Simulation summary

crystal; symmetry; system; functional; remark; result
magnesium mercury sulfide (MgHgS₂); No. 166; -; DFT-LDA; -; atomic volume 22 Å³/atom
indium bismuth selenide (In₂Bi₂Se₅); No. 164; -4.5% biaxial strain in the (0001) plane; r²SCAN+D3(BJ); -; strain perpendicular to the (0001) plane 5.474 %
Ti₃Ir₂NiGa₃ intermetallic; No. 189; -; r2SCAN meta-GGA; -; formation energy from the elements -0.8 eV/atom
Al₃RhGa₂ intermetallic; No. 71; -; HSE06 hybrid DFT; -; calculated Eg 0.0 eV
LaYAuPd intermetallic; No. 216; -; PET-OMat-S (machine-learned potential); -; formation energy from the elements -0.8 eV/atom
CuBa₄NaC₂O₁₀; No. 121; at 12 GPa; PBEsol+DMFT; -; calculated Eg 2.4 eV
zirconium molybdenum carbide (ZrMo₂C); No. 194; -; GGA-PBEsol; -; density of states within about 0.2 eV of the Fermi energy 0.852 states/eV per atom
gallium aluminum antimonide (Ga₂Al₅Sb₇); No. 160; -; r2SCAN meta-GGA; -; effective mass of electrons 0.13 mₑ
calcium gold antimonide (Ca₂AuSb); No. 225; on the lattice of Ca2AuBi; HSE06 hybrid DFT; -; calculated Eg 0.3 eV
yttrium zinc germanide (YZn₂Ge₂); No. 164; -; vdW-DF2; -; calculated Eg 0.0 eV
lanthanum yttrium molybdenum nitride (LaYMo₂N₆); No. 6; +2.4% uniaxial strain along [001]; GGA-PBEsol; -; softest optical mode frequency at q = 0 (negative if unstable) 53.04 1/cm
ZrCoZn intermetallic; No. 74; -; GGA-PBEsol; without LO-TO splitting; highest optical phonon frequency at Γ 325 1/cm
CdMg₃TeS₃; No. 160; -1% uniaxial strain along [11-20]; r2SCAN meta-GGA; -; calculated Eg^dir 2.187 eV
AgBC₄P₂N₂; No. 35; -; DD-PBE0; -; calculated Eg^dir 5.510 eV
La₃Cs₃Te₅S; No. 8; -; r2SCAN meta-GGA; doubtful; effective mass of electrons 0.73 mₑ
lithium zinc germanide (LiZnGe); No. 216; -; AM05; without LO-TO splitting; highest optical phonon frequency at Γ 449 1/cm
indium gallium aluminum arsenide (InGa₂AlAs₄); No. 160; on the lattice of InGa2AlP4; r2SCAN meta-GGA; -; softest optical mode frequency at q = 0 (negative if unstable) 34.70 1/cm
MgIn₃ intermetallic; No. 221; -; SCAN; -; atomic volume 24 Å³/atom
zirconium platinum silicide (ZrPt₆Si₄); No. 187; on the lattice of ZrNi6Si4; BEEF-vdW; doubtful: the average over energy may be far from the value at the Fermi level itself, and can even change the other way; density of states within about 0.4 eV of the Fermi energy 0.339 states/eV per atom
Li6S2Se; I4/mmm; +0.75% biaxial strain in the (001) plane; r2SCAN meta-GGA; -; low-frequency dielectric constant 8
Nb₃Ir intermetallic; No. 223; -; GGA-PBEsol; -; "density of states within about 0.2 eV of the Fermi energy 0.685 states/eV per atom; Hill-averaged shear modulus GH 109.2 GPa; modulus of elasticity (Hill average) 284.6 GPa; stiffness matrix element C11 456.1 GPa; stiffness matrix element C12 133.3 GPa; stiffness matrix element C44 83.65 GPa"
HfK₂Cl₄Br₂; No. 87; -; r²SCAN+D3(BJ)-ATM; without LO-TO splitting; highest optical phonon frequency at Γ 318 1/cm
MgTiCuZn intermetallic; No. 216; +3% biaxial strain in the (110) plane, other dimensions held; OFR2; -; "density of states within about 0.2 eV of the Fermi energy 0.546 states/eV per atom; ⟨vF⟩ 4.063 10⁵ m/s"
Sc₃Gd₃TeO₁₂; No. 146; -; GGA-PBEsol; -; "density ρ 6.442 g/cm3; ⟨dNN⟩ 2.040 Å; a-axis lattice constant 9.546 Å; c lattice constant 9.075 Å; average distance between Gd and its 7 nearest neighbours 2.339 Å; average distance between Sc and its 7 nearest neighbours 2.234 Å"